[PBE] RuNiSi4 [R-3m], at 5 GPa: calculated band gap E_g = 0.00 eV
[r2SCAN] B2 CoFe, -3.6% biaxial strain in the (001) plane, other dimensions held: calculated band gap E_g = 0.00 eV [expt.: unstrained CoFe (phase not stated): band gap = 0 eV (metallic, no gap)]
[HSE06] Sn2CdSeTe2 [P3m1], on the lattice of Sn2GeSeTe2: calculated band gap E_g = 0.00 eV
[PBE0] In3SbAs2 [P3m1]: calculated band gap E_g = 0.00 eV